Calculated properties

formula  system  functional  remark  result
unsupported (010) nanosheet comprising 6 cationic layers of orthorhombic Pca21-HfO2  polar axis c, with 3 H2O taken up on each face per 26 Å² cell  one-shot HSE06 on r²SCAN+rVV10 orbitals and geometries  this method missed its lab check; some molecules are loosely bound and turn easily; sensitive to the arrangement of H; the k-mesh can miss a band edge  bulk-referenced ionization potential on the side with the higher vacuum level 7.22 eV; bulk-referenced IP of the surface with the lower vacuum energy 7.17 eV
a free-standing (001) film of 5 cation layers cut from monoclinic (P21/c) Hf0.5Zr0.5O2  Hf and Zr in alternate planes, bare  HSE06 on r²SCAN+rVV10 geometries  not checked against measurements; the k-mesh can miss a band edge  ionization energy of the surface with the higher vacuum level 8.03 eV; lower of the two faces' vacuum levels minus the valence band edge energy 7.98 eV; EA (higher-vacuum-level surface) 3.02 eV; depth of the conduction band minimum below the lower of the two surface vacuum levels 2.96 eV; computed bandgap (counting any surface states) 5.01 eV
freestanding (001)-oriented tetragonal ZrO2 (P42/nmc) thin film with a thickness of 2 cation layers  indexed on a 3.6 × 3.6 × 5.2 Å cell, with 2 × (O replaced by 2 F) on each face per 26 Å² cell  r²SCAN+rVV10  not checked against measurements; the film left that phase as it relaxed, and what it became depends on the search; the k-mesh can miss a band edge  average ionization potential of the two surfaces 8.12 eV; mean electron affinity of the two faces 3.39 eV; computed bandgap (counting any surface states) 4.73 eV